Relaxed structures from a DFT study of the reaction AsH3(g) + Cl* → AsH2* + HCl(g) (exchange with a surface group; the molecule's H atom bonds to the surface group's Cl atom, and the rest of the molecule stays on the surface) at a surface Ga atom on otherwise clean GaAs(110)

They can include metastable forms and reference structures, such as a clean host or a free molecule. Learned potentials proposed many of the starting structures, and made any amorphous part.

A slab (As31ClGa30H16), relaxed in r2SCAN+rVV10 with the first 24 atoms held:
78
Lattice="11.9806 0 0 0 11.2954 0 0 0 25" pbc="T T F"
H 0 0.529 6.033
H 3.994 0.529 6.033
H 7.987 0.529 6.033
H 1.997 3.73 6
H 5.99 3.73 6
H 9.984 3.73 6
H 0 6.176 6.033
H 3.994 6.176 6.033
H 7.987 6.176 6.033
H 1.997 9.378 6
H 5.99 9.378 6
H 9.984 9.378 6
As 0 1.412 7.282
As 3.994 1.412 7.282
As 7.987 1.412 7.282
Ga 1.997 2.824 7.282
Ga 5.99 2.824 7.282
Ga 9.984 2.824 7.282
As 0 7.06 7.282
As 3.994 7.06 7.282
As 7.987 7.06 7.282
Ga 1.997 8.472 7.282
Ga 5.99 8.472 7.282
Ga 9.984 8.472 7.282
Ga 3.997 5.571 9.243
Ga 7.984 5.569 9.239
Ga 11.979 5.567 9.236
Ga -0.001 11.223 9.244
Ga 3.996 11.215 9.226
Ga 7.987 11.225 9.246
As 1.998 4.16 9.295
As 5.991 4.155 9.301
As 9.982 4.16 9.294
As 1.996 9.807 9.292
As 5.993 9.805 9.294
As 9.983 9.812 9.29
As 4 1.333 11.227
Ga 1.989 8.366 11.248
As 7.99 1.323 11.269
As 11.976 1.327 11.266
Ga 1.992 2.74 11.266
Ga 9.98 2.749 11.273
Ga 6.004 2.751 11.289
As 3.995 6.954 11.277
As 7.996 6.953 11.266
As 11.967 6.959 11.257
Ga 6 8.369 11.256
Ga 9.978 8.392 11.258
As 1.998 4.176 13.248
As 1.968 9.823 13.226
As 6.019 9.817 13.243
As 9.976 9.833 13.245
Ga 3.993 11.161 13.186
As 6 4.143 13.291
As 9.981 4.16 13.287
Ga 0 5.59 13.316
Ga 4.018 5.583 13.35
Ga 7.975 5.587 13.334
Ga 11.964 11.262 13.326
Ga 7.989 11.284 13.35
Ga 2.004 8.004 14.792
Ga 6.023 7.995 14.817
Ga 9.979 8.001 14.807
Ga 9.96 2.325 14.874
Ga 1.845 2.566 15.046
As 4.007 1.391 15.084
Ga 6.144 2.672 15.242
As 7.992 1.119 15.525
As 11.952 1.115 15.503
As 0.011 6.818 15.464
As 8.005 6.798 15.496
As 4.003 6.85 15.479
H 3.933 0.47 16.28
Cl 5.795 3.856 17.081
As 2.052 3.866 17.258
H 2.842 5.134 17.387
H 0.76 4.262 17.909
H 2.648 3.056 18.373

A slab (As31ClGa30H16), relaxed in r2SCAN+rVV10 with the first 24 atoms held:
78
Lattice="11.9806 0 0 0 11.2954 0 0 0 25" pbc="T T F"
H 0 0.529 6.033
H 3.994 0.529 6.033
H 7.987 0.529 6.033
H 1.997 3.73 6
H 5.99 3.73 6
H 9.984 3.73 6
H 0 6.176 6.033
H 3.994 6.176 6.033
H 7.987 6.176 6.033
H 1.997 9.378 6
H 5.99 9.378 6
H 9.984 9.378 6
As 0 1.412 7.282
As 3.994 1.412 7.282
As 7.987 1.412 7.282
Ga 1.997 2.824 7.282
Ga 5.99 2.824 7.282
Ga 9.984 2.824 7.282
As 0 7.06 7.282
As 3.994 7.06 7.282
As 7.987 7.06 7.282
Ga 1.997 8.472 7.282
Ga 5.99 8.472 7.282
Ga 9.984 8.472 7.282
Ga 0 5.568 9.237
Ga 3.996 5.571 9.242
Ga 7.985 5.57 9.24
Ga 0 11.222 9.244
Ga 3.996 11.216 9.229
Ga 7.985 11.224 9.243
As 1.998 4.16 9.294
As 5.99 4.157 9.299
As 9.982 4.16 9.295
As 1.996 9.807 9.294
As 5.992 9.804 9.296
As 9.983 9.812 9.287
As 3.999 1.334 11.232
As 7.984 1.322 11.265
As 11.975 1.327 11.265
Ga 1.989 2.74 11.266
Ga 9.977 2.747 11.273
Ga 6.002 2.752 11.286
As 3.996 6.954 11.276
As 7.997 6.956 11.266
As 11.972 6.959 11.258
Ga 1.992 8.371 11.255
Ga 5.999 8.37 11.259
Ga 9.983 8.389 11.251
As 1.995 4.177 13.245
As 1.976 9.829 13.237
As 9.979 9.843 13.226
Ga 4.002 11.174 13.201
As 6.002 4.142 13.288
As 9.978 4.158 13.289
Ga 4.015 5.579 13.344
Ga 7.974 5.589 13.335
Ga 11.975 5.59 13.32
As 6.01 9.804 13.255
Ga 7.986 11.271 13.335
Ga 11.971 11.268 13.329
Ga 1.989 7.999 14.795
Ga 5.997 7.973 14.83
Ga 9.954 8.023 14.79
Ga 9.969 2.317 14.869
As 4.029 1.412 15.107
Ga 1.857 2.579 15.054
Ga 6.191 2.67 15.236
As 8.011 1.092 15.508
As 11.966 1.123 15.506
As 3.973 6.817 15.488
As 7.998 6.802 15.496
As 11.958 6.841 15.454
H 3.95 0.48 16.295
Cl 6.046 3.882 17.085
As 2.141 3.891 17.246
H 1.353 5.139 17.509
H 3.52 4.293 17.673
H 1.717 3.071 18.432

A slab (As31ClGa30H16), relaxed in r2SCAN+rVV10 with the first 24 atoms held:
78
Lattice="11.9806 0 0 0 11.2954 0 0 0 25" pbc="T T F"
H 0 0.529 6.033
H 3.994 0.529 6.033
H 7.987 0.529 6.033
H 1.997 3.73 6
H 5.99 3.73 6
H 9.984 3.73 6
H 0 6.176 6.033
H 3.994 6.176 6.033
H 7.987 6.176 6.033
H 1.997 9.378 6
H 5.99 9.378 6
H 9.984 9.378 6
As 0 1.412 7.282
As 3.994 1.412 7.282
As 7.987 1.412 7.282
Ga 1.997 2.824 7.282
Ga 5.99 2.824 7.282
Ga 9.984 2.824 7.282
As 0 7.06 7.282
As 3.994 7.06 7.282
As 7.987 7.06 7.282
Ga 1.997 8.472 7.282
Ga 5.99 8.472 7.282
Ga 9.984 8.472 7.282
Ga 4.001 5.577 9.248
Ga 7.985 5.573 9.243
Ga 11.976 5.573 9.239
Ga 0.001 11.217 9.24
Ga 3.998 11.211 9.225
Ga 7.981 11.221 9.241
As 1.998 4.169 9.287
As 5.992 4.157 9.301
As 9.983 4.16 9.292
As 1.998 9.803 9.297
As 5.991 9.798 9.299
As 9.981 9.813 9.289
As 4.001 1.332 11.227
Ga 1.992 2.738 11.245
As -0.001 1.32 11.263
As 7.985 1.321 11.26
Ga 9.98 2.739 11.263
Ga 6.002 2.754 11.289
As 3.997 6.952 11.286
As 7.995 6.959 11.268
As 11.968 6.966 11.258
Ga 1.996 8.369 11.261
Ga 5.996 8.373 11.271
Ga 9.979 8.396 11.259
As 1.996 4.21 13.219
Ga 4.013 11.169 13.195
As 6 4.148 13.29
As 9.97 4.155 13.267
Ga 7.973 5.598 13.337
Ga 11.957 5.597 13.317
As 1.989 9.812 13.255
As 6.017 9.795 13.257
As 9.97 9.833 13.253
Ga 11.975 11.234 13.313
Ga 7.972 11.272 13.329
Ga 4.035 5.608 13.38
Ga 1.809 2.433 14.797
Ga 2.011 7.973 14.82
Ga 9.983 7.988 14.807
Ga 9.96 2.332 14.853
Ga 6.008 8.11 15.012
As 4.008 1.434 15.105
Ga 6.186 2.712 15.259
As 7.997 1.113 15.499
As 11.947 1.118 15.513
As 0.001 6.8 15.469
As 3.994 6.81 15.518
As 8.013 6.784 15.481
H 3.821 0.497 16.275
Cl 5.982 3.876 17.104
As 6.26 9.45 17.276
H 7.645 9.82 17.713
H 5.547 10.679 17.776
H 5.914 8.536 18.422

A slab (As31Ga30H15), relaxed in r2SCAN+rVV10 with the first 24 atoms held:
76
Lattice="11.9806 0 0 0 11.2954 0 0 0 25" pbc="T T F"
H 0 0.529 6.033
H 3.994 0.529 6.033
H 7.987 0.529 6.033
H 1.997 3.73 6
H 5.99 3.73 6
H 9.984 3.73 6
H 0 6.176 6.033
H 3.994 6.176 6.033
H 7.987 6.176 6.033
H 1.997 9.378 6
H 5.99 9.378 6
H 9.984 9.378 6
As 0 1.412 7.282
As 3.994 1.412 7.282
As 7.987 1.412 7.282
Ga 1.997 2.824 7.282
Ga 5.99 2.824 7.282
Ga 9.984 2.824 7.282
As 0 7.06 7.282
As 3.994 7.06 7.282
As 7.987 7.06 7.282
Ga 1.997 8.472 7.282
Ga 5.99 8.472 7.282
Ga 9.984 8.472 7.282
Ga 3.993 5.581 9.249
Ga 7.993 5.581 9.246
Ga 11.975 5.578 9.245
Ga 0.001 11.212 9.237
Ga 4.001 11.205 9.221
Ga 7.978 11.215 9.238
As 1.995 4.166 9.288
As 5.992 4.169 9.287
As 9.984 4.158 9.293
As 1.998 9.802 9.3
As 5.991 9.793 9.305
As 9.981 9.812 9.293
As 3.997 1.32 11.23
Ga 1.985 2.722 11.238
Ga 6.002 2.736 11.243
As 7.988 1.306 11.269
As 11.976 1.301 11.268
Ga 9.983 2.73 11.258
As 3.998 6.964 11.276
As 7.995 6.974 11.262
As 11.969 6.979 11.262
Ga 1.997 8.382 11.278
Ga 5.997 8.39 11.3
Ga 9.978 8.408 11.276
As 1.995 4.212 13.192
As 6.005 4.225 13.205
As 9.97 4.175 13.237
Ga 4.038 11.132 13.187
Ga 11.96 5.607 13.318
As 6.006 9.726 13.331
As 1.995 9.792 13.301
As 9.97 9.81 13.303
Ga 7.943 11.209 13.32
Ga 11.978 11.215 13.326
Ga 4.002 5.652 13.38
Ga 8 5.659 13.354
Ga 9.976 2.365 14.814
Ga 1.778 2.47 14.793
Ga 6.2 2.476 14.808
Ga 2.026 7.928 14.872
Ga 9.951 7.945 14.871
As 3.987 1.453 15.104
Ga 5.995 8.273 15.355
As 8.019 1.13 15.518
As 11.94 1.131 15.519
As 4.018 6.777 15.519
As 7.963 6.778 15.504
As 11.976 6.772 15.483
H 4.015 0.529 16.295
As 5.843 9.754 17.305
H 7.325 9.68 17.623
H 5.53 8.572 18.207
